Simulation summary

| Crystal | Functional | Remark | Result |
|---|---|---|---|
| single Fe atom adsorbed on a suspended 2H-WSe<sub>2</sub> monolayer | r2SCAN+rVV10 | not checked against measurements | zero-charge defect formation energy, bcc iron metal reservoir 3.59 eV |
| Bi on N's site in free-standing monolayer h-BN | HSE06 hybrid DFT | depends on the cell's size; a lower bound, as the guest's own compounds aren't counted; not checked against measurements | E<sub>f</sub>(q = 0), B-rich, μ_Bi = μ(solid Bi) 4.33 eV; E<sub>f</sub>(q = 0), N-rich, μ_Bi = μ(solid Bi) 7.00 eV |